First-principles data

crystal	space group	system	experiment	theory	remark	result
ScAl₃C₃	P6₃/mmc, #194	neutral Al self-interstitial, cell size N_atoms = 42	-	GGA-PBEsol	-	calculated energy of the lowest unoccupied state relative to the highest occupied state 0.000 eV
HfCoNiSi₂	I4̄m2, #119	Au substituting for Co, 20% Au substitution	-	GGA-PBE	doubtful	total spin magnetic moment of the cell 3.236 μ_B
cubic palladium diselenide	-	Bi substituting for Se, site fraction 1/16	-	GGA-PBE	-	density of electronic states g(E) within roughly 0.4 eV on either side of the Fermi level 0.552 states/eV per atom
wurtzite cadmium(II) selenide (101̄0) surface	P6₃mc, #186	3.8 Å slab	-	PBE+D3(BJ)	doubtful: it includes the strain energy of another functional's geometry	γ_surf 0.44 J m-2
TiAu₄	I4/m, #87	-	a = 6.485, c = 4.002 Å (tI10)	GGA-PBEsol	-	length of lattice vector a 6.500 angstrom; c-axis lattice parameter 3.959 angstrom
α-germanium(II) sulfide	-	two-dimensional structure, 2 layers thick	-	rVV10	-	mean nearest-neighbour (NN) spacing 2.466 angstrom; z_max − z_min of the atomic positions 8.015 angstrom; average interlayer distance d 5.380 angstrom
In4Sb3As	P-43m	-	-	GGA-PBE	-	V/N 34.8 Å³/atom
Nb₅Sb₄	I4/m, #87	-	a = 10.314, c = 3.557 Å (Ti5Te4 type)	GGA-PBE	-	length of lattice vector a 10.40 angstrom; c-axis lattice parameter 3.575 angstrom